{"compound": "tetragonal Ga7P2As2Sb3", "space_group": "No. 119", "method": "r2SCAN meta-GGA", "formation energy [eV/atom]": -0.32}
{"compound": "monoclinic ordered Mg0.5Cd0.25Hg0.25Se", "space_group": "No. 6", "method": "rVV10", "remark": "doubtful: it includes the strain energy of another functional's geometry", "formation energy [eV/atom]": -0.67}
{"compound": "rhombohedral Ca3GeN3", "space_group": "No. 148", "method": "r2SCAN+SOC", "formation energy [eV/atom]": -0.99}
{"compound": "tetragonal TlGe2Sb", "space_group": "No. 122", "method": "HSE06 hybrid DFT", "formation energy [eV/atom]": 0.21}
{"compound": "cubic V3Zn", "space_group": "No. 223", "method": "AM05", "remark": "doubtful: it includes the strain energy of another functional's geometry", "formation energy [eV/atom]": 0.03}
{"compound": "tetragonal HfTi4ZrN6", "space_group": "No. 123", "method": "PET-OMAD-S (machine-learned potential)", "formation energy [eV/atom]": -1.92}
{"compound": "trigonal Cd3SeTe2", "space_group": "No. 156", "method": "OFR2", "formation energy [eV/atom]": -0.53}
{"compound": "rhombohedral KBe2BO3F2", "space_group": "No. 155", "method": "DFT (PBEsol)", "formation energy [eV/atom]": -2.88}
{"compound": "KAu2P2", "space_group": "I4/mmm", "method": "BEEF-vdW", "formation energy [eV/atom]": -0.12}
{"compound": "tetragonal BaPtGe3", "space_group": "No. 107", "method": "optPBE-vdW", "formation energy [eV/atom]": -0.65}
{"compound": "tetragonal Cd2NF", "space_group": "No. 141", "method": "PET-MAD-S 1.6 (machine-learned potential)", "formation energy [eV/atom]": -0.69}
{"compound": "tetragonal Y2Si", "space_group": "No. 140", "method": "DFT (PBEsol)", "formation energy [eV/atom]": -0.56}